Simulation summary

## low-density a-InGaZnO4 model with ρ = 5.53 g·cm⁻³, O atom (bonded to 2 Ga and 1 Zn; to 3 Ga and 1 Zn without the defect; 2.10 Å from the defect) at an O vacancy (charge 0; the missing O was bonded to 1 In, 1 Ga and 2 Zn; nearest metals In at 1.9 Å, Zn at 2.0 Å, Zn at 2.2 Å, Ga at 2.3 Å and Zn at 3.6 Å)
DFT-r2SCAN results
remark: such values missed their lab check; a learned potential made the glass
¹⁷O QCC (C_Q): 3.89 MHz
quadrupolar asymmetry: 0.44